Formula, Symmetry, Theory, Remark, Energy of formation [eV per atom]
LiSr2RuO6, "I4/m, #87", LDA, doubtful: it includes the strain energy of another functional's geometry, -2.35